Co2NiSi6 (I4/mmm, no. 139) was studied in PET-MAD-S 1.6 (machine-learned potential), where its atomic volume equals 13 Å^3/atom.